Calculated properties

compound; space group; functional; remark; energy of mixing from Ag2CuSn2 and Ag2CuAl2 in the I4/mmm structure [meV/atom]
Ag2CuAlSn; Fmm2, #42; r²SCAN+D3(BJ); doubtful: the cell and its end members may not have kept one structure; 67.28